Simulation summary

[r2SCAN+U] CdCo(AsO4)(OH) (space group Pnma): avg. on-site spring constant k of Cd = 123 N/m, avg. on-site spring constant k of Co = 209 N/m, avg. on-site spring constant k of H = 253 N/m, avg. on-site spring constant k of As = 742 N/m, avg. on-site spring constant k of O = 274 N/m
[r2SCAN+rVV10] Bi₂SbSe₃ (space group P3̄m1, #164): avg. on-site spring constant k of Bi = 81 N/m, avg. on-site spring constant k of Sb = 109 N/m, avg. on-site spring constant k of Se = 71 N/m
[r2SCAN+U] β-CeF₄K: avg. on-site spring constant k of K = 52 N/m, avg. on-site spring constant k of Ce = 228 N/m, avg. on-site spring constant k of F = 78 N/m
[r2SCAN meta-GGA] C₆Cs₂FeMgN₆ (space group Fm3̄m, #225): avg. on-site spring constant k of Cs = 13 N/m, avg. on-site spring constant k of Mg = 157 N/m, avg. on-site spring constant k of Fe = 608 N/m, avg. on-site spring constant k of C = 716 N/m, avg. on-site spring constant k of N = 640 N/m
[r2SCAN+rVV10] CuRbSe₄Sm₂ (space group Cmcm, #63): avg. on-site spring constant k of Rb = 41 N/m, avg. on-site spring constant k of Sm = 114 N/m, avg. on-site spring constant k of Cu = 55 N/m, avg. on-site spring constant k of Se = 101 N/m
[r2SCAN+U] HfMnO₄ (space group P2/c, #13): avg. on-site spring constant k of Mn = 459 N/m, avg. on-site spring constant k of Hf = 322 N/m, avg. on-site spring constant k of O = 242 N/m
[r2SCAN+rVV10] BiInS₂ (space group R3̄m, #166): avg. on-site spring constant k of Bi = 71 N/m, avg. on-site spring constant k of In = 27 N/m, avg. on-site spring constant k of S = 53 N/m
[r2SCAN meta-GGA] Ag2GaBS4 (space group I-4): avg. on-site spring constant k of Ag = 48 N/m, avg. on-site spring constant k of Ga = 175 N/m, avg. on-site spring constant k of B = 207 N/m, avg. on-site spring constant k of S = 174 N/m
[r2SCAN meta-GGA] Co₂Ge₂Y (space group I4/mmm, #139): avg. on-site spring constant k of Y = 95 N/m, avg. on-site spring constant k of Co = 170 N/m, avg. on-site spring constant k of Ge = 189 N/m
[r2SCAN+rVV10] Al₂Mg₂Se₅ (space group P3̄m1, #164): avg. on-site spring constant k of Mg = 76 N/m, avg. on-site spring constant k of Al = 165 N/m, avg. on-site spring constant k of Se = 121 N/m
[r2SCAN meta-GGA] antiperovskite Fe₃NPt: avg. on-site spring constant k of Fe = 167 N/m, avg. on-site spring constant k of Pt = 124 N/m, avg. on-site spring constant k of N = 259 N/m
[r2SCAN+U] FeH₂O₇P₂ (space group C2/c, #15): avg. on-site spring constant k of Fe = 161 N/m, avg. on-site spring constant k of H = 191 N/m, avg. on-site spring constant k of P = 1050 N/m, avg. on-site spring constant k of O = 408 N/m
[r2SCAN+rVV10] ordered MoTe₀.₅Se₁.₅ (space group P6̄m2, #187): avg. on-site spring constant k of Mo = 322 N/m, avg. on-site spring constant k of Te = 181 N/m, avg. on-site spring constant k of Se = 180 N/m
[r2SCAN+rVV10] C₃H₃N₃O₂ (space group P2₁/c, #14): avg. on-site spring constant k of C = 833 N/m, avg. on-site spring constant k of H = 227 N/m, avg. on-site spring constant k of O = 394 N/m, avg. on-site spring constant k of N = 795 N/m
[r2SCAN meta-GGA] H₆K₂LiN₃ (space group P4₂/m, #84): avg. on-site spring constant k of K = 43 N/m, avg. on-site spring constant k of Li = 63 N/m, avg. on-site spring constant k of N = 490 N/m, avg. on-site spring constant k of H = 244 N/m
[r2SCAN meta-GGA] Cu₆MnSe₈Ta (space group F4̄3m, #216): avg. on-site spring constant k of Cu = 80 N/m, avg. on-site spring constant k of Mn = 187 N/m, avg. on-site spring constant k of Ta = 359 N/m, avg. on-site spring constant k of Se = 140 N/m
[r2SCAN meta-GGA] La₃O₁₆SrV₄ (space group P4̄m2, #115): avg. on-site spring constant k of Sr = 116 N/m, avg. on-site spring constant k of La = 147 N/m, avg. on-site spring constant k of V = 673 N/m, avg. on-site spring constant k of O = 205 N/m
[r2SCAN meta-GGA] NiAs-type PdTe: avg. on-site spring constant k of Pd = 71 N/m, avg. on-site spring constant k of Te = 83 N/m
[r2SCAN+rVV10] CeSSe₂ (space group P2₁/m, #11): avg. on-site spring constant k of Ce = 161 N/m, avg. on-site spring constant k of Se = 110 N/m, avg. on-site spring constant k of S = 94 N/m
[r2SCAN+rVV10] AgAlSe₄Si (space group I4̄, #82): avg. on-site spring constant k of Ag = 52 N/m, avg. on-site spring constant k of Al = 166 N/m, avg. on-site spring constant k of Si = 243 N/m, avg. on-site spring constant k of Se = 142 N/m
[r2SCAN meta-GGA] Al₂C₂Ca (space group P3̄m1, #164): avg. on-site spring constant k of Ca = 126 N/m, avg. on-site spring constant k of Al = 253 N/m, avg. on-site spring constant k of C = 218 N/m
[r2SCAN+rVV10] C₁₀H₂₂MgO₂ (space group C2/c, #15): avg. on-site spring constant k of Mg = 163 N/m, avg. on-site spring constant k of H = 218 N/m, avg. on-site spring constant k of C = 745 N/m, avg. on-site spring constant k of O = 445 N/m
[r2SCAN+rVV10] stibnite Sb2S3 (space group Pnma): avg. on-site spring constant k of Sb = 113 N/m, avg. on-site spring constant k of S = 97 N/m
[r2SCAN meta-GGA] Rb2Pd3S4 (space group Fddd): avg. on-site spring constant k of Rb = 20 N/m, avg. on-site spring constant k of Pd = 187 N/m, avg. on-site spring constant k of S = 130 N/m
[r2SCAN+U] FeZrF6 (space group P-1): avg. on-site spring constant k of Fe = 189 N/m, avg. on-site spring constant k of Zr = 471 N/m, avg. on-site spring constant k of F = 118 N/m
[r2SCAN+rVV10] In₂SSe₂ (space group C2/m, #12): avg. on-site spring constant k of In = 126 N/m, avg. on-site spring constant k of Se = 118 N/m, avg. on-site spring constant k of S = 92 N/m
[r2SCAN meta-GGA] PdSe (space group P4₂/m, #84): avg. on-site spring constant k of Pd = 158 N/m, avg. on-site spring constant k of Se = 177 N/m
[r2SCAN+U] CoCrGaO₄ (space group P4₁22, #91): avg. on-site spring constant k of Co = 190 N/m, avg. on-site spring constant k of Ga = 278 N/m, avg. on-site spring constant k of Cr = 387 N/m, avg. on-site spring constant k of O = 234 N/m
[r2SCAN+U+rVV10] CoC2O4·2H2O (space group C2/c): avg. on-site spring constant k of Co = 204 N/m, avg. on-site spring constant k of H = 263 N/m, avg. on-site spring constant k of C = 876 N/m, avg. on-site spring constant k of O = 482 N/m
[r2SCAN meta-GGA] Tb2Cu(SO4)2(OH)4 (space group P21/c): avg. on-site spring constant k of Tb = 224 N/m, avg. on-site spring constant k of Cu = 242 N/m, avg. on-site spring constant k of H = 277 N/m, avg. on-site spring constant k of S = 1246 N/m, avg. on-site spring constant k of O = 379 N/m
[r2SCAN+U] SrCr2O4 (space group Pmmn): avg. on-site spring constant k of Sr = 134 N/m, avg. on-site spring constant k of Cr = 363 N/m, avg. on-site spring constant k of O = 212 N/m
[r2SCAN meta-GGA] In(NO3)3 (space group Cc): avg. on-site spring constant k of In = 217 N/m, avg. on-site spring constant k of N = 941 N/m, avg. on-site spring constant k of O = 393 N/m